Simulation summary

We ran r2SCAN with the gap of HSE06, with independent particles on hexagonal Ca5MgZn8O2N8 in P6_3mc (gap: HSE06, wavelength: 193, period: 100, width: 30, height: 170) and found that its index of refraction of the film at 193 nm is 2.21 and its imaginary refractive index k of the film at 193 nm is 1.18. We ran DFT-r2SCAN on A15 Nb3Ga in Pm-3n and found that its net spin moment is 0.0 μB per atom. When chalcopyrite AgAlSe2 in I-42d is calculated with DFT-r2SCAN, the net spin moment is 0.0 μB per atom. We ran DD-r2SCANH with spin-orbit coupling on orthorhombic BeGe3O7 in Cmcm and found that its calculated bandgap is 6.2 eV.